Q: What does LAK on r²SCAN geometries give for a Zn atom (bonded to 4 O; 3.70 Å from the defect) at an O vacancy holding two H (charge +2; as one H on metal and a hydroxyl; the missing O was bonded to 2 In and 1 Zn; nearest metals In at 2.0 Å, Zn at 2.5 Å, Zn at 2.8 Å, Zn at 3.7 Å and Ga at 4.0 Å) in amorphous InGaZnO4 of low density (4.75 g/cm³) (remark: such values missed their lab check; a learned potential made the glass; includes a lasting rearrangement of the glass)?
A: The ⁶⁷Zn quadrupole coupling constant (C_Q) is -17.1 MHz.